DFT results

At the RPBE + defect scattering theory level, off-center N on the Si site in ZrSi2 (Cmcm) (4c Si position, closest atom Si at 2.39 Å) (remark: not checked against measurements) shows a direction-averaged residual resistivity per atomic percent in the dilute limit of 28.8 μΩ cm per at.%. According to PBEsol + defect scattering theory, Cl on Al's site in Al3Zr (I4/mmm) (the 4c Al site, D023 structure) (remark: not checked against measurements) has a direction-averaged residual resistivity per atomic percent in the dilute limit of 32.1 μΩ cm per at.%.